{"formula": "clean Si(100)-p(2×2) surface with buckled dimers", "case": "etch step CF3I(g) → CF3 (on 1 Si) + I (on 1 Si) (CF3I breaking its C-I bond), 1.18 nm² cell", "xc": "r2SCAN+rVV10", "scissile I–C bond length in the transition structure [angstrom]": 2.69}